Computed values

When Ti2Li (I4/mmm, no. 139) is calculated with HISS, the volume is 18.6 Å³ per atom.

When τ-MnAl ((110) in-plane biaxial strain of -2.4%) is calculated with DFT (PBEsol), the volume is 12.4 Å³ per atom.

We ran vdW-DF on Rh2Pt (Immm) and found that its volume is 15.3 Å³ per atom.

We ran DFT (r2SCAN) on RbK2Ag3Sb2 (R-3m, no. 166) and found that its volume is 31.8 Å³ per atom.